Computed values

Calculations on BaHg4F12 (Im-3m) with r²SCAN yield an interband imaginary permittivity ε″ at 3 eV of 0.09 and an interband imaginary permittivity ε″ at 5 eV of 2.0. Calculations on CoMnHf2 (No. 225) with r²SCAN yield an interband imaginary permittivity ε″ at 0.5 eV of 46, an interband imaginary permittivity ε″ at 0.75 eV of 44, an interband imaginary permittivity ε″ at 1 eV of 39, an interband imaginary permittivity ε″ at 1.25 eV of 32, an interband imaginary permittivity ε″ at 1.5 eV of 27 and an interband imaginary permittivity ε″ at 2 eV of 19. Calculations on PtRhRuV (No. 47) with r²SCAN yield an interband imaginary permittivity ε″ at 0.5 eV of 49, an interband imaginary permittivity ε″ at 0.75 eV of 62, an interband imaginary permittivity ε″ at 1 eV of 79, an interband imaginary permittivity ε″ at 1.25 eV of 73, an interband imaginary permittivity ε″ at 1.5 eV of 65 and an interband imaginary permittivity ε″ at 2 eV of 58. Calculations on AuLa4O7 (No. 12) with r²SCAN yield an interband imaginary permittivity ε″ at 3 eV of 0.49 and an interband imaginary permittivity ε″ at 5 eV of 1.9. With r²SCAN, we obtain for AgCaGe2 (No. 11) an interband imaginary permittivity ε″ at 0.5 eV of 27, an interband imaginary permittivity ε″ at 0.75 eV of 23, an interband imaginary permittivity ε″ at 1 eV of 19, an interband imaginary permittivity ε″ at 1.25 eV of 16, an interband imaginary permittivity ε″ at 1.5 eV of 15 and an interband imaginary permittivity ε″ at 2 eV of 13. Calculations on CuS (No. 186) with r²SCAN yield an interband imaginary permittivity ε″ at 3 eV of 2.1 and an interband imaginary permittivity ε″ at 5 eV of 1.6. With r²SCAN, we obtain for ZnRhRuMn (No. 216) an interband imaginary permittivity ε″ at 0.5 eV of 78, an interband imaginary permittivity ε″ at 0.75 eV of 88, an interband imaginary permittivity ε″ at 1 eV of 72, an interband imaginary permittivity ε″ at 1.25 eV of 53, an interband imaginary permittivity ε″ at 1.5 eV of 36 and an interband imaginary permittivity ε″ at 2 eV of 25. With r²SCAN, we obtain for NbTa2ZrB4 (No. 25) an interband imaginary permittivity ε″ at 3 eV of 15 and an interband imaginary permittivity ε″ at 5 eV of 13. With r²SCAN, we obtain for MgSc2Y3 (No. 123) an interband imaginary permittivity ε″ at 0.5 eV of 53, an interband imaginary permittivity ε″ at 0.75 eV of 40, an interband imaginary permittivity ε″ at 1 eV of 34, an interband imaginary permittivity ε″ at 1.25 eV of 26, an interband imaginary permittivity ε″ at 1.5 eV of 19 and an interband imaginary permittivity ε″ at 2 eV of 14. With r²SCAN, we obtain for ZnCuCaGe2 (No. 119) an interband imaginary permittivity ε″ at 3 eV of 19 and an interband imaginary permittivity ε″ at 5 eV of 8.8. Calculations on Sn2CuPdLa (No. 11) with r²SCAN yield an interband imaginary permittivity ε″ at 3 eV of 11 and an interband imaginary permittivity ε″ at 5 eV of 8.2. Calculations on NbHf2Te2 (No. 139) with r2SCAN+rVV10 yield an interband imaginary permittivity ε″ at 3 eV of 12 and an interband imaginary permittivity ε″ at 5 eV of 10. Calculations on Zn8Ag6Sc (No. 148) with r²SCAN yield an interband imaginary permittivity ε″ at 0.5 eV of 106, an interband imaginary permittivity ε″ at 0.75 eV of 72, an interband imaginary permittivity ε″ at 1 eV of 70, an interband imaginary permittivity ε″ at 1.25 eV of 51, an interband imaginary permittivity ε″ at 1.5 eV of 33 and an interband imaginary permittivity ε″ at 2 eV of 20. Calculations on CaY4Rh5 (P4/mmm) with r²SCAN yield an interband imaginary permittivity ε″ at 0.5 eV of 61, an interband imaginary permittivity ε″ at 0.75 eV of 38, an interband imaginary permittivity ε″ at 1 eV of 31, an interband imaginary permittivity ε″ at 1.25 eV of 19, an interband imaginary permittivity ε″ at 1.5 eV of 14 and an interband imaginary permittivity ε″ at 2 eV of 8.4. With r²SCAN, we obtain for Ni2MgGe (No. 63) an interband imaginary permittivity ε″ at 0.5 eV of 44, an interband imaginary permittivity ε″ at 0.75 eV of 33, an interband imaginary permittivity ε″ at 1 eV of 34, an interband imaginary permittivity ε″ at 1.25 eV of 31, an interband imaginary permittivity ε″ at 1.5 eV of 23 and an interband imaginary permittivity ε″ at 2 eV of 20. With r²SCAN, we obtain for Sn2RhSc (No. 63) an interband imaginary permittivity ε″ at 3 eV of 17 and an interband imaginary permittivity ε″ at 5 eV of 11.